DFT (LDA) gives Ga1 Si1 Ti1 (Cmcm) a G of 97 GPa and an elastic modulus (E) of 234 GPa.